First-principles data

## AgAlTe2 in R-3m, rhombohedral
DFT-HSE06 results
calculated band gap Eg: 0.80 eV
experimental value: AgAlTe2 (chalcopyrite, I-42d): band gap 2.35 eV